DFT results

r2SCAN+SOC predicts that a (001) slab of Zr2IrP (P21/m, no. 11) (14.1 Å film) has a work function of 2.29 eV.

DFT (PBEsol) gives CaZn2TeO6 (R3, no. 146) a mean electronic relative permittivity of 4.213 and a long-wavelength refractive index (mean over directions) of 2.053.

r2SCAN+rVV10 predicts that a (11-20) slab of SrCaAg2As2 (P-3m1, no. 164) (11.1 Å film) has a surface energy of 0.99 J/m2.

r2SCAN meta-GGA predicts that Ti4AuSbN2 (P-6m2) has a density of states within about 0.4 eV of the Fermi level of 0.678 states/eV per atom.

HSE06 hybrid DFT gives FeNb2O6 (C2/m) a largest spin moment on one atom of 3.553 μB. Experimentally, FeNb2O6 (Pbcn) has an ordered moment of 3.87 μB (for Fe, 4.2 K).

DFT (PBEsol) gives the (110) surface of VMnCoSi (F-43m) (5.9 Å film) a net magnetic moment of 0.07 μB/atom.

WC predicts that BaMnRuP2 (I-4m2, no. 119) has a density of states within about 0.2 eV of the Fermi level of 0.639 states/eV per atom, a spin polarisation near the Fermi level of -51.82 % and a largest spin moment on one atom of 1.793 μB.

HSE06 hybrid DFT predicts that a neutral lanthanum-site vacancy (site 3 of 3) in La4Sb3O4 (C2, no. 5) (33-atom cell) has a density of states within about 0.4 eV of the Fermi level of 0.177 states/eV per atom.

DFT (PBEsol) predicts that Sn5HgSe6 (C2/m, no. 12) has a formation energy of -0.38 eV/atom.

SOGGA11 gives selenium substituting for arsenic (next to 4 Ga) in InGa2AsSb2 (Pm, no. 6) (1 in 4) a theoretical gap between filled and empty levels of 0.000 eV.

B3LYP predicts that Zn substituting for Cr in Rb2NaCrCl6 (Fm-3m) (1 in 4) has a theoretical widest gap near the Fermi level of 2.981 eV, a net spin moment of the cell of 8 μB and a largest spin moment on one atom of 2.593 μB.

HSE06 hybrid DFT gives a (110) thin film of NiAl5 (about 8 Å thick) a work function of 4.51 eV.

SevenNet-0 (machine-learned potential) gives Hf6Co4SiGe5 (Cm, no. 8) a transverse speed of sound in a polycrystal of 1.920 km/s and an elastic Debye temperature of 256.7 K.

HISS gives a freestanding sheet of GeI2 (R-3m, no. 166) (3 layers) an ionization energy of 6.48 eV.

HSE06 hybrid DFT predicts that Ba2VS4 (P21/m, no. 11) has a density of states within about 0.4 eV of the Fermi level of 0.001 states/eV per atom and a largest spin moment on one atom of 0.934 μB.

r2SCAN+D3(BJ) predicts that a freestanding sheet of Hf2ZrSe6 (C2/m, no. 12) (2 layers) has a theoretical band gap of 0.83 eV.

HISS gives a (100) slab of CrFe2Pd8 (C2/m, no. 12) (13.2 Å film) (remark: not the ground state; doubtful: the run may have ended in a false, metastable or unconverged electronic or spin state) a net magnetic moment of 1.09 μB/atom.

HSEsol gives Mg4Rh2AuCu (R-3m, no. 166) a density of states within about 0.4 eV of the Fermi level of 0.315 states/eV per atom.

TM gives MgHg2Te3 (Cmc21) a mean electron effective mass of 0.06 m_e.

HSEsol gives β-MoGe2 a density of states within about 0.4 eV of the Fermi level of 0.106 states/eV per atom.

HSE06 hybrid DFT gives the neutral rubidium self-interstitial in Rb2PdCl3I (Amm2, no. 38) (28-atom cell) (remark: doubtful) a theoretical widest gap near the Fermi level of 2.102 eV.

SG4 gives a (10-10) slab of Ta2CoAl3 (P63/mmc, no. 194) (13.2 Å film) a density of states within about 0.2 eV of the Fermi level of 0.634 states/eV per atom.

HSE06 hybrid DFT predicts that the (10-10) surface of Sc2Fe3Cu (P63/mmc) (8.3 Å film) has a density of states within about 0.2 eV of the Fermi level of 0.400 states/eV per atom, a spin polarisation near the Fermi level of -10.26 % and a largest spin moment on one atom of 3.145 μB.

DFT (PBEsol) predicts that molybdenum substituting for aluminum in A15 V3Al (1 in 8) has a density of states within about 0.4 eV of the Fermi level of 1.340 states/eV per atom, a net spin moment of the cell of 0.000 μB and a largest spin moment on one atom of 0.000 μB.

HSE12 predicts that Al3PAs2 (Cmc21, no. 36) has a theoretical band gap of 2.72 eV.

r2SCAN meta-GGA gives Nb2MoGe2 (P4/mbm, no. 127) a bulk modulus of 197 GPa.

SevenNet-l3i5 (machine-learned potential) gives rocksalt CeO a formation energy of -2.89 eV/atom.

PET-OMat-S (machine-learned potential) gives Mo2CoNiGe2 (Pmc21, no. 26) a volume of 13.5 Å³/atom.

r2SCAN meta-GGA predicts that Ga5PAs2Sb2 (I-4m2, no. 119) has a hole mass (harmonic mean over directions) of 0.094 m_e.

PET-MAD-S 1.6 (machine-learned potential) gives Ba4PoI4 (C2/m) (remark: without LO-TO splitting) a highest zone-center phonon frequency of 104 cm-1.

DFT (PBEsol) predicts that a neutral palladium-on-gold antisite (site 1 of 2) in MnPd12Au3 (P4/mmm, no. 123) (32-atom cell, from the pure elements) has a formation energy of 0.26 eV.

r2SCAN meta-GGA predicts that Ca4Pd3AuAl4Ge4 (R3m, no. 160) has a density of 5.304 g/cm³, a mean distance to the nearest neighbour of 2.674 Å, a lattice constant a of 8.572 Å, a lattice constant c of 15.87 Å, a mean distance from Pd to its 6 nearest neighbours of 2.581 Å and a mean distance from Au to its 6 nearest neighbours of 2.675 Å.